We ran r2SCAN on orthorhombic RuZrTe (Pnma) and found that its atomic volume is 18.9 Å³ per atom.

We ran r2SCAN+rVV10 on cubic In2SiF6 (Fm-3m) and found that its atomic volume is 16.1 Å³ per atom.

When tetragonal NbLi2KS4 (I-42m) is calculated with HSEsol, the net magnetic moment μ is 0.00 Bohr magnetons per atom.

We ran r2SCAN+rVV10 on tetragonal Sn4Sr3Se (310) (I4/mcm) and found that its surface energy is 0.73 J/m^2.